Relaxed structures from a DFT study of the aqueous oxidation of the Ga-As bond of GaCl2(H2O)-AsH2 (a cluster model of GaAs) by Br2; 3 further explicit waters, multistep oxidation

They can include metastable forms and fragments. Learned potentials proposed many of the starting structures.

An intermediate (1 As, 2 Br, 2 Cl, 1 Ga, 10 H and 4 O atoms, singlet), relaxed in B3LYP-D4 in a continuum of water:
20
pbc="F F F"
O 0.576 -1.315 -0.3
Ga 0.422 0.665 -0.863
Cl 0.376 2.944 -1.037
Cl 1.893 0.219 -2.539
As 2.512 1.233 0.945
Br -1.307 -2.005 2.223
Br 3.559 -0.529 2.196
O -0.794 0.84 0.801
O -2.857 -1.431 -0.695
O -1.257 0.251 -1.847
H 1.475 -1.685 -0.297
H 0.125 -1.633 0.527
H 2.233 2.146 2.12
H 3.783 1.904 0.468
H -1.893 -0.406 -1.392
H -0.527 1.545 1.416
H -2.503 -1.666 0.193
H -0.963 0.032 1.358
H -1.126 -0.067 -2.756
H -3.729 -1.04 -0.522

The products' complex (1 As, 2 Br, 2 Cl, 1 Ga, 10 H and 4 O atoms, singlet), relaxed in B3LYP-D4 in a continuum of water:
20
pbc="F F F"
O -0.231 -1.042 -1.894
Ga 2.854 0.335 0.114
Cl 3.02 1.157 -1.92
Cl 2.275 1.903 1.57
As -0.817 2.067 0.611
Br -3.038 2.115 -0.458
Br 4.795 -0.783 0.821
O -2.312 -1.276 -0.08
O -0.333 -1.195 1.871
O 1.468 -0.977 0.04
H -1.047 -1.133 -1.347
H -0.312 -0.177 -2.326
H -0.525 3.524 0.26
H -0.145 1.564 -0.659
H -2.938 -2.016 -0.131
H -0.426 -0.34 2.323
H 0.828 -1.047 0.835
H -2.86 -0.471 -0.116
H 0.859 -0.966 -0.783
H -1.114 -1.241 1.269
